First-principles data

tetragonal Sn3AuIr4La2 (space group P-4m2, No. 115), Mössbauer hyperfine parameters of 119Sn | DFT (r2SCAN) | mean isomer shift against CaSnO3 or SnO2 1.57 mm/s
rhombohedral SnKRb2F6 (space group R-3m, No. 166), Mössbauer hyperfine parameters of 119Sn | DFT (r2SCAN) | mean isomer shift against CaSnO3 or SnO2 2.07 mm/s
Sr3Sn5 (space group Cmcm), 119Sn Mössbauer spectrum | DFT (r2SCAN) | mean isomer shift against CaSnO3 or SnO2 2.25 mm/s
tetragonal Sn3Yb5 (space group I4/mcm, No. 140), Mössbauer hyperfine parameters of 119Sn | DFT (r2SCAN) | mean isomer shift against CaSnO3 or SnO2 1.81 mm/s
orthorhombic Sn3CuCa2 (space group Pmm2, No. 25), Mössbauer hyperfine parameters of 119Sn | DFT (r2SCAN) | mean isomer shift against CaSnO3 or SnO2 1.90 mm/s
monoclinic Sn6In2Ca (space group C2/m, No. 12), Mössbauer hyperfine parameters of 119Sn | DFT (r2SCAN) | mean isomer shift against CaSnO3 or SnO2 2.60 mm/s
monoclinic Sn3Ca5Br16 (space group Cm, No. 8), Mössbauer hyperfine parameters of 119Sn | r²SCAN+rVV10 | mean isomer shift against CaSnO3 or SnO2 4.26 mm/s
triclinic Sn2CaO5 (space group P-1, No. 2), Mössbauer hyperfine parameters of 119Sn | DFT (r2SCAN) | mean isomer shift against CaSnO3 or SnO2 0.19 mm/s
Ba2AuZnSn2 (space group P-6m2), 119Sn Mössbauer spectrum | DFT (r2SCAN) | mean isomer shift against CaSnO3 or SnO2 1.88 mm/s
YScCu2Sn2 (space group P3m1), 119Sn Mössbauer spectrum | DFT (r2SCAN) | mean isomer shift against CaSnO3 or SnO2 1.64 mm/s
monoclinic Sn3CoSc3 (space group C2/m, No. 12), Mössbauer hyperfine parameters of 119Sn | DFT (r2SCAN) | mean isomer shift against CaSnO3 or SnO2 1.81 mm/s
orthorhombic Sn2Ti (space group Fddd, No. 70), Mössbauer hyperfine parameters of 119Sn | DFT (r2SCAN) | mean isomer shift against CaSnO3 or SnO2 2.25 mm/s
orthorhombic Sn8RuLa4 (space group Pmm2, No. 25), Mössbauer hyperfine parameters of 119Sn | DFT (r2SCAN) | mean isomer shift against CaSnO3 or SnO2 2.13 mm/s
tetragonal Sn7ZnBa2 (space group P-4m2, No. 115), Mössbauer hyperfine parameters of 119Sn | DFT (r2SCAN) | mean isomer shift against CaSnO3 or SnO2 2.27 mm/s
tetragonal Sn3Cu4La2Ge (space group P-4m2, No. 115), Mössbauer hyperfine parameters of 119Sn | DFT (r2SCAN) | mean isomer shift against CaSnO3 or SnO2 1.79 mm/s
orthorhombic Sn7GeO16 (space group Immm, No. 71), Mössbauer hyperfine parameters of 119Sn | DFT (r2SCAN) | mean isomer shift against CaSnO3 or SnO2 0.04 mm/s